Simulation summary

Task: estimate the HSE06 hybrid DFT result for Hf on Al's site next to Hf on Al's site in θ-Al2O3 (C2/m) (in its lowest form at each charge) (remark: not checked against measurements).
Answer: relaxation volume ΔV_rel of the +1 charge state, Fermi energy at the valence band edge 22.4 Å^3 and relaxation volume for q = +1, EF at the CBM 29.7 Å^3

Q: What does HSE06 hybrid DFT give for a germanium-on-silicon substitution next to the oxygen self-interstitial in alpha-quartz silicon(IV) oxide (lowest-energy structure taken separately for each charge) (remark: not checked against measurements)?
A: The defect relaxation volume for q = 0 is 17.1 Å^3, the slope of the defect formation energy versus biaxial strain in the (001) plane (tensile positive) for charge state 0 is -38 meV/%, the strain sensitivity of the defect formation energy under [100] uniaxial tensile stress, signed minimum over orientations (q = 0) is -23 meV/% and the strain derivative of the defect formation energy for uniaxial stress along [100] (tensile strain positive), charge state 0, maximum over defect orientations is -15 meV/%.

Task: estimate the DD-r2SCAN result for Si on Al's site next to Zr on Al's site in wurtzite AlN (P63mc) (in its lowest form at each charge) (remark: not checked against measurements).
Answer: defect relaxation volume for q = 0 7.3 Å^3, slope of the defect formation energy versus biaxial strain in the (001) plane (tensile positive) for charge state 0 -239 meV/%, strain sensitivity of the defect formation energy under [100] uniaxial tensile stress, signed minimum over orientations (q = 0) -111 meV/% and strain derivative of the defect formation energy for uniaxial stress along [100] (tensile strain positive), charge state 0, maximum over defect orientations -66 meV/%